Calculated properties

## Ga DB (As_2O back-bonded) near Al₂O₃/In₀.₅Ga₀.₅As(001) with cation termination, 0.3 Å into the In0.5Ga0.5As from interface 2, the lower cation-terminated (001) face of In0.5Ga0.5As against Al2O3
r2SCAN meta-GGA results
remark: one site in one model; one charge is only metastable; the same calculation in HSE06 failed its lab check on Si and SiC
(+1/0) charge transition level above the VBM of In₀.₅Ga₀.₅As: 0.87 eV